First-principles data

According to r²SCAN, a free-standing 3.02 nm thick (0001) film of hexagonal MoP [P$\bar{6}$m2] (19-atomic-layer slab, Mo termination on both surfaces, ordered N overlayer adsorbed on the upper one at a coverage of 5.5 atoms/nm²) has a relaxed interlayer spacing (layers 1 and 2 from the top) of 1.578 Å, a relaxed interlayer spacing (layers 2 and 3 from the top) of 1.590 Å and a relaxed interlayer spacing (layers 3 and 4 from the top) of 1.594 Å.